Calculated properties

crystal; symmetry; system; theory; ρ₀λ product along a (constant mean free path approximation) [×10⁻¹⁶ Ω m²]; resistivity–mean free path product for transport along c, constant-λ approximation [×10⁻¹⁶ Ω m²]; ρλ product (constant mean free path, from the direction-averaged conductivity) [×10⁻¹⁶ Ω m²]
tetragonal LaZn2Al2; I4/mmm; r2SCAN-optimized geometry; HSE; 15.7; 22.6; 17.5